## Ag4InS8Y3 [C2/m, no. 12], Co_Ag (site 1 of 3), 1-in-8 replacement
DFT-PBEsol results
remark: doubtful
substitutional energy: 1.71 eV

## wurtzite CdTe [P63mc], Hg substituting for Cd, 1 in 18
optB86b-vdW results
remark: doubtful: it includes the strain energy of another functional's geometry
substitutional energy: 0.64 eV

## GaAl2N2P [P3m1], Mg substituting for Al (site 3 of 4), 1 in 16
PET-OMAD-S (machine-learned potential) results
substitutional energy: 0.31 eV

## Ag2HgS3SeSn [Cm, no. 8], O_S (site 1 of 2), 1-in-12 replacement
r2SCAN+D3(BJ)-ATM results
remark: doubtful: it includes the strain energy of another functional's geometry
substitutional energy: -0.42 eV